Computed values

Q: What does r2SCAN give for a neutral missing aluminum atom (VAl) (next to 8 Co) in Co-Ni-Al compound Co3NiAl4 in P4/mmm, No. 123 (32 atoms per supercell, pure elements as reference)?
A: The formation energy is 3.8 eV.

Task: estimate the MACE-MPA-0 (machine-learned potential) result for La2ScTe2S2 in I4/mmm, No. 139.
Answer: elastic constant C44 24.64 GPa, Poisson's ratio (Hill average) 0.276, longitudinal speed of sound in a polycrystal 4.364 km/s, transverse speed of sound in a polycrystal 2.429 km/s and elastic Debye temperature 266.8 K